[optB88-vdW on rev-vdW-DF2 geometries] clean Au(111), ordered monolayer of the carboxylic acid C8H8O2 (R-COOH → RCOO* + ½ H2, R = benzyl) (remark: this kind of calculation missed its lab check; without the herringbone reconstruction): optimal packing density among 3.43, 3.92 and 4.58 (lowest energy per molecule) = 3.43 molecules/nm²
[rev-vdW-DF2] bare tetragonal W2N(001), of the β-Mo2N type, ordered monolayer of the amine C8H19N (R-NH2 → RNH2*, R = octyl) (remark: this kind of calculation missed its lab check): surface density that minimises the energy per molecule, of the two values 3.64 and 5.46 = 3.64 molecules/nm²
[r2SCAN+rVV10 on rev-vdW-DF2 geometries] bare MgO(100), ordered monolayer of the thiol C8H18S (R-SH → RS* + H*, R = octyl, H* on a surface anion) (remark: this kind of calculation missed its lab check; at one density or more, protons moved, so the layer isn't quite the equation's product): optimal packing density among 3.25, 3.79 and 4.55 (lowest energy per molecule) = 4.55 molecules/nm²
[r2SCAN+rVV10 on rev-vdW-DF2 geometries] bare tetragonal SrTiO3(001), SrO-ended, ordered monolayer of the phosphonic acid C12H27O3P (R-PO(OH)2 → RPO3H* + H*, R = dodecyl, H* on a surface anion) (remark: this kind of calculation missed its lab check; at one density or more, protons moved, so the layer isn't quite the equation's product; at one density or more, includes a rearrangement of the surface): optimal packing density among 2.2, 3.3 and 4.95 (lowest energy per molecule) = 2.20 molecules/nm²
[rev-vdW-DF2] adsorbate-free rutile-type GeO2(110), ordered monolayer of the carboxylic acid C9H18O2 (R-COOH → RCOO* + H*, R = octyl, H* on a surface anion) (remark: this kind of calculation missed its lab check; sensitive to the slab's thickness; at one density or more, protons moved, so the layer isn't quite the equation's product): optimal packing density among 2.8, 3.74 and 4.2 (lowest energy per molecule) = 3.74 molecules/nm²
[BEEF-vdW on rev-vdW-DF2 geometries] bare wurtzite ZnO(10-10), ordered monolayer of the thiol C7H8S (R-SH → RS* + H*, R = benzyl, H* on a surface anion) (remark: this kind of calculation missed its lab check): optimal packing density among 2.39, 2.98 and 3.98 (lowest energy per molecule) = 2.39 molecules/nm²
[optB88-vdW on rev-vdW-DF2 geometries] bare RuAl(110), ordered monolayer of the phosphonic acid C4H11O3P (R-PO(OH)2 → RPO3* + H2, R = butyl) (remark: this kind of calculation missed its lab check; r2SCAN+rVV10's magnetism here may be an artefact; at one density or more, the molecules pull a cation off the surface, and may etch it): surface density that minimises the energy per molecule, of the two values 3.19 and 3.99 = 3.19 molecules/nm²
[rev-vdW-DF2] bare Ta(110), ordered monolayer of the thiol C11H25NS (R-SH → RS* + ½ H2, R = 11-aminoundecyl) (remark: this kind of calculation missed its lab check): optimal packing density among 3.72, 4.35 and 5.21 (lowest energy per molecule) = 3.72 molecules/nm²
[optB88-vdW on rev-vdW-DF2 geometries] clean (10-10) facet of AlN, ordered monolayer of the alcohol C4H10O (R-OH → RO* + H*, R = butyl, H* on a surface anion) (remark: this kind of calculation missed its lab check): optimal packing density among 2.59, 3.24 and 4.32 (lowest energy per molecule) = 3.24 molecules/nm²
[BEEF-vdW on rev-vdW-DF2 geometries] adsorbate-free rutile-type TiO2(110), ordered monolayer of the thiol C12H23F3S (R-SH → RS* + H*, R = 12,12,12-trifluorododecyl, H* on a surface anion) (remark: this kind of calculation missed its lab check; sensitive to the slab's thickness; at one density or more, not every molecule is bonded to the surface; at one density or more, protons moved, so the layer isn't quite the equation's product): optimal packing density among 2.61, 3.49 and 3.92 (lowest energy per molecule) = 2.61 molecules/nm²
[r2SCAN+rVV10 on rev-vdW-DF2 geometries] clean Ru(0001), ordered monolayer of the amine C10H6F17N (R-NH2 → RNH2*, R = 1H,1H,2H,2H-perfluorodecyl) (remark: this kind of calculation missed its lab check): optimal packing density among 2.27, 2.65 and 3.17 (lowest energy per molecule) = 2.27 molecules/nm²
[r2SCAN+rVV10 on rev-vdW-DF2 geometries] clean Pt(111), ordered monolayer of the thiol C7H8S (R-SH → RS* + ½ H2, R = benzyl) (remark: this kind of calculation missed its lab check): optimal packing density among 3.75, 4.28 and 5 (lowest energy per molecule) = 3.75 molecules/nm²
[BEEF-vdW on rev-vdW-DF2 geometries] clean Ir(111), ordered monolayer of the thiol C6H6S (R-SH → RS* + ½ H2, R = phenyl) (remark: this kind of calculation missed its lab check): optimal packing density among 3.93, 4.49 and 5.24 (lowest energy per molecule) = 3.93 molecules/nm²
[BEEF-vdW on rev-vdW-DF2 geometries] bare Ag(111), ordered monolayer of the carboxylic acid C12H25NO2 (R-COOH → RCOO* + ½ H2, R = 11-aminoundecyl) (remark: this kind of calculation missed its lab check): optimal packing density among 3.97, 4.63 and 5.56 (lowest energy per molecule) = 4.63 molecules/nm²
[optB88-vdW on rev-vdW-DF2 geometries] clean Nb(110), ordered monolayer of the amine C4H11N (R-NH2 → RNH2*, R = butyl) (remark: this kind of calculation missed its lab check): optimal packing density among 3.72, 4.34 and 5.21 (lowest energy per molecule) = 3.72 molecules/nm²
[BEEF-vdW on rev-vdW-DF2 geometries] clean Re(0001), ordered monolayer of the amine C12H27N (R-NH2 → RNH2*, R = dodecyl) (remark: this kind of calculation missed its lab check): optimal packing density among 3.81, 4.36 and 5.08 (lowest energy per molecule) = 3.81 molecules/nm²
[r2SCAN+rVV10 on rev-vdW-DF2 geometries] bare Al(111), ordered monolayer of the thiol C6H6S (R-SH → RS* + ½ H2, R = phenyl) (remark: this kind of calculation missed its lab check): optimal packing density among 3.63, 4.15 and 4.84 (lowest energy per molecule) = 3.63 molecules/nm²
[rev-vdW-DF2] adsorbate-free rutile-type SnO2(110), ordered monolayer of the carboxylic acid C13H23F3O2 (R-COOH → RCOO* + H*, R = 12,12,12-trifluorododecyl, H* on a surface anion) (remark: this kind of calculation missed its lab check; sensitive to the slab's thickness; at one density or more, not every molecule is bonded to the surface; at one density or more, protons moved, so the layer isn't quite the equation's product): optimal packing density among 2.33, 3.11 and 4.66 (lowest energy per molecule) = 2.33 molecules/nm²
[rev-vdW-DF2] clean Ni(111), ordered monolayer of the phosphonic acid C12H11O3P (R-PO(OH)2 → RPO3H* + ½ H2, R = biphenyl-4-yl) (remark: this kind of calculation missed its lab check): optimal packing density among 3.21, 3.85 and 4.81 (lowest energy per molecule) = 3.85 molecules/nm²
[rev-vdW-DF2] bare Cu(100), ordered monolayer of the alcohol C10H5F17O (R-OH → RO* + ½ H2, R = 1H,1H,2H,2H-perfluorodecyl) (remark: this kind of calculation missed its lab check): optimal packing density among 2.25, 2.63 and 3.16 (lowest energy per molecule) = 2.63 molecules/nm²
[optB88-vdW on rev-vdW-DF2 geometries] clean Co(0001), ordered monolayer of the alkyne C8H6 (R-C≡CH → RCC* + ½ H2, R = phenyl) (remark: this kind of calculation missed its lab check): optimal packing density among 3.17, 3.81 and 4.76 (lowest energy per molecule) = 3.17 molecules/nm²
[rev-vdW-DF2] clean (100) facet of ZrN, ordered monolayer of the phosphonic acid C4H11O3P (R-PO(OH)2 → RPO3H* + ½ H2, R = butyl) (remark: this kind of calculation missed its lab check): optimal packing density among 3.18, 3.82 and 4.77 (lowest energy per molecule) = 3.18 molecules/nm²
[optB88-vdW on rev-vdW-DF2 geometries] clean (110) facet of RuO2, ordered monolayer of the carboxylic acid C5H10O2 (R-COOH → RCOO* + H*, R = butyl, H* on a surface anion) (remark: this kind of calculation missed its lab check; r2SCAN+rVV10's magnetism here may be an artefact; at one density or more, not every molecule is bonded to the surface; at one density or more, protons moved, so the layer isn't quite the equation's product; at one density or more, without spin, though the layer may be magnetic): optimal packing density among 2.55, 3.4 and 5.1 (lowest energy per molecule) = 2.55 molecules/nm²
[r2SCAN+rVV10 on rev-vdW-DF2 geometries] bare monoclinic HfO2(-111) substrate, ordered monolayer of the carboxylic acid C8H8O2 (R-COOH → RCOO* + H*, R = benzyl, H* on a surface anion) (remark: this kind of calculation missed its lab check): surface density that minimises the energy per molecule, of the two values 2.29 and 4.58 = 2.29 molecules/nm²